DFT results

HSE06 on r2SCAN geometries run on heavily lithium-doped ZnTe (F-43m, 1.1×10²¹ dopant atoms/cm³ on 6.25% of the zinc sites), periodic array of neutral dopants, at the undoped r2SCAN+rVV10 lattice, no spin-orbit coupling (remark: this method missed its lab check) finished: rise of the absorption edge (undoped host with as many holes in rigid bands) = 0.465 eV, optical effective mass (undoped host with as many holes in rigid bands) = 0.533 m_e, unscreened plasma energy (undoped host with as many holes in rigid bands) = 1.70 eV
LAK on r2SCAN geometries run on In2O3 (Ia-3) with Se on 6.25% of the In sites (1.9×10²¹ cm⁻³), periodic array of neutral dopants, site beside 6 O, at the undoped r2SCAN lattice, site symmetry 1, no spin-orbit coupling (remark: the same calculation in HSE06 missed its lab check; another form is close in energy, and other methods may prefer it) finished: rise of the absorption edge (undoped host with as many electrons in rigid bands) = 1.680 eV, optical effective mass (undoped host with as many electrons in rigid bands) = 0.463 m_e, unscreened plasma energy (undoped host with as many electrons in rigid bands) = 2.39 eV
TASK on r2SCAN geometries run on F-43m GaSb containing 5.5×10²⁰ cm⁻³ of Be_Ga defects (3.12% of Ga sites), periodic array of neutral dopants, at the undoped r2SCAN+rVV10 lattice, no spin-orbit coupling (remark: the same calculation in HSE06 missed its lab check) finished: rise of the absorption edge (undoped host with as many holes in rigid bands) = 0.504 eV, optical effective mass (undoped host with as many holes in rigid bands) = 0.306 m_e, unscreened plasma energy (undoped host with as many holes in rigid bands) = 1.57 eV
DFT-r2SCAN run on F-43m ZnTe containing 2.8×10²⁰ cm⁻³ of N_Te defects (1.56% of Te sites), periodic array of neutral dopants, at the undoped r2SCAN+rVV10 lattice, no spin-orbit coupling (remark: the same calculation in HSE06 missed its lab check) finished: rise of the absorption edge (undoped host with as many holes in rigid bands) = 0.198 eV, optical effective mass (undoped host with as many holes in rigid bands) = 0.509 m_e, unscreened plasma energy (undoped host with as many holes in rigid bands) = 0.868 eV
DFT-r2SCAN run on heavily Ta-doped ZnO (P6₃mc) at a doping level of 5.9×10²⁰ cm⁻³ (1.39% of Zn replaced), periodic array of neutral dopants, at the undoped r2SCAN lattice, site symmetry 3m, no spin-orbit coupling (remark: the same calculation in HSE06 missed its lab check; another form is close in energy, and other methods may prefer it) finished: rise of the absorption edge (undoped host with as many electrons in rigid bands) = 0.956 eV, optical effective mass (undoped host with as many electrons in rigid bands) = 0.395 m_e, unscreened plasma energy (undoped host with as many electrons in rigid bands) = 1.43 eV
LAK on r2SCAN geometries run on F-43m GaAs containing 3.4×10²⁰ cm⁻³ of Hg_Ga defects (1.56% of Ga sites), periodic array of neutral dopants, at the undoped r2SCAN lattice, no spin-orbit coupling (remark: the same calculation in HSE06 missed its lab check) finished: rise of the absorption edge (undoped host with as many holes in rigid bands) = 0.281 eV, optical effective mass (undoped host with as many holes in rigid bands) = 0.410 m_e, unscreened plasma energy (undoped host with as many holes in rigid bands) = 1.07 eV
LAK on r2SCAN geometries run on F-43m CdTe containing 2.3×10²⁰ cm⁻³ of As_Te defects (1.56% of Te sites), periodic array of neutral dopants, at the undoped r2SCAN+rVV10 lattice, no spin-orbit coupling (remark: the same calculation in HSE06 missed its lab check) finished: rise of the absorption edge = 0.113 eV, optical effective mass of the holes = 0.650 m_e, unscreened plasma energy = 0.692 eV
DFT-r2SCAN run on rhombohedral (R3m) InGaZnO₄ in which 4% of the Ga is replaced by Nb ([Nb] = 4.9×10²⁰ cm⁻³), crystal with Ga and Zn in separate layers, periodic array of neutral dopants, at the undoped r2SCAN lattice, site symmetry m, no spin-orbit coupling (remark: the same calculation in HSE06 missed its lab check) finished: rise of the absorption edge (undoped host with as many electrons in rigid bands) = 1.141 eV, optical effective mass (undoped host with as many electrons in rigid bands) = 0.415 m_e, unscreened plasma energy (undoped host with as many electrons in rigid bands) = 1.81 eV
TASK on r2SCAN geometries run on hexagonal wurtzite CdSe (P6₃mc) containing 2.4×10²⁰ Br per cm³ on Se sites, 1.39% of them, periodic array of neutral dopants, at the undoped r2SCAN+rVV10 lattice, no spin-orbit coupling (remark: the same calculation in HSE06 missed its lab check) finished: rise of the absorption edge (undoped host with as many electrons in rigid bands) = 0.776 eV, optical effective mass (undoped host with as many electrons in rigid bands) = 0.275 m_e, unscreened plasma energy (undoped host with as many electrons in rigid bands) = 1.11 eV
DFT-r2SCAN run on InAs (F-43m) with Ca on 1.56% of the In sites (2.8×10²⁰ cm⁻³), periodic array of neutral dopants, at the undoped r2SCAN+rVV10 lattice, no spin-orbit coupling (remark: the same calculation in HSE06 missed its lab check) finished: rise of the absorption edge (undoped host with as many holes in rigid bands) = 0.247 eV, optical effective mass (undoped host with as many holes in rigid bands) = 0.468 m_e, unscreened plasma energy (undoped host with as many holes in rigid bands) = 0.904 eV
TASK on r2SCAN geometries run on GaAs (F-43m) with Sn on 6.25% of the As sites (1.4×10²¹ cm⁻³), periodic array of neutral dopants, at the undoped r2SCAN lattice, no spin-orbit coupling (remark: the same calculation in HSE06 missed its lab check) finished: rise of the absorption edge = 0.346 eV
DFT-r2SCAN run on heavily mercury-doped InP (F-43m, 1.2×10²¹ dopant atoms/cm³ on 6.25% of the indium sites), periodic array of neutral dopants, at the undoped r2SCAN+rVV10 lattice, no spin-orbit coupling (remark: the same calculation in HSE06 missed its lab check) finished: rise of the absorption edge = 0.361 eV, optical effective mass of the holes = 0.534 m_e, unscreened plasma energy = 1.78 eV
TASK on r2SCAN+rVV10 geometries run on MoTe₂ (2H polytype, P63/mmc) containing 5.4×10²⁰ Nb atoms per cm³ on 4.17% of its Mo lattice sites, bulk layered crystal, periodic array of neutral dopants, at the undoped r2SCAN+rVV10 lattice, no spin-orbit coupling (remark: the same calculation in HSE06 missed its lab check) finished: rise of the absorption edge (undoped host with as many holes in rigid bands) = 0.100 eV, optical effective mass (undoped host with as many holes in rigid bands) = 1.13 m_e, unscreened plasma energy (undoped host with as many holes in rigid bands) = 0.813 eV
LAK on r2SCAN geometries run on InP (F-43m) with Hg on 1.56% of the In sites (3.1×10²⁰ cm⁻³), periodic array of neutral dopants, at the undoped r2SCAN+rVV10 lattice, no spin-orbit coupling (remark: the same calculation in HSE06 missed its lab check) finished: rise of the absorption edge (undoped host with as many holes in rigid bands) = 0.209 eV, optical effective mass (undoped host with as many holes in rigid bands) = 0.537 m_e, unscreened plasma energy (undoped host with as many holes in rigid bands) = 0.887 eV
LAK on r2SCAN geometries run on Zn₂SnO₄ (P₄₁₂₂) with substitutional Ge_Zn on 3.12% of Zn sites, 7.7×10²⁰ /cm³, periodic array of neutral dopants, site beside 6 O, at the undoped r2SCAN lattice, site symmetry 2, no spin-orbit coupling (remark: the same calculation in HSE06 missed its lab check; another form is close in energy, and other methods may prefer it) finished: rise of the absorption edge (undoped host with as many electrons in rigid bands) = 1.357 eV, optical effective mass (undoped host with as many electrons in rigid bands) = 0.466 m_e, unscreened plasma energy (undoped host with as many electrons in rigid bands) = 2.14 eV
DFT-r2SCAN run on heavily phosphorus-doped ZnTe (F-43m, 1.1×10²¹ dopant atoms/cm³ on 6.25% of the tellurium sites), periodic array of neutral dopants, at the undoped r2SCAN+rVV10 lattice, no spin-orbit coupling (remark: the same calculation in HSE06 missed its lab check) finished: rise of the absorption edge = 0.387 eV, optical effective mass of the holes = 0.557 m_e, unscreened plasma energy = 1.66 eV